First-principles data

According to r2SCAN meta-GGA, LaGa₆Al [P4/mmm, No. 123] ([110] axis strained uniaxially by +2%) has a uniaxial stress, positive in tension of 0.134 GPa.
According to HSE06 hybrid DFT, Bi-IV ([001] axis strained uniaxially by +3%) has a uniaxial stress, positive in tension of 0.732 GPa.
According to r2SCAN meta-GGA, Lu₃ScSb₄ [Pm3̄m, No. 221] ([111] axis strained uniaxially by +3%) has a uniaxial stress, positive in tension of 2.086 GPa.
At the r2SCAN meta-GGA level, PtSn4-type IrSn₄ ([001] axis strained uniaxially by -1%) shows a uniaxial stress, positive in tension of -1.249 GPa.